* monoclinic zirconia, hafnium atom occupying a zirconium lattice site paired with a niobium atom occupying a zirconium lattice site, charge -1, spin 1, about C1 symmetry, nucleus: Zr with 7 O at 2.07 to 2.26 Å, 3.43 Å from the atom with the most spin: hybrid DFT (HSE06) (remark: hardly checked against measurements for such a metal; the isotropic part lacks core polarization) b(⁹¹Zr) (axial hf coupling, A∥ = a + 2b) 0.21 MHz